DFT results

Crystal & Space group & Functional & Δn & Index of refraction (n) \\
\hline
InAl$_7$N$_8$ & Cm & HSE06, of the electrons alone, at long wavelengths & 0.042 & 2.094 \\